First-principles data

According to HSE06 ΔSCF on r²SCAN+rVV10 geometries, a C atom (bonded to H, O and 2 C; one of 3 alike) of intact adsorbed Al(OiPr)3 on (101) surface of α-cristobalite SiO2 with a single-silanol density of 4.9 nm⁻² (surface coverage 0.61 nm⁻²) (remark: its lab check passed, but had no case like this) has a C 1s binding energy (referenced to the vacuum level of the adsorbate-free surface, calibrated to one measured line) of 291.60 eV.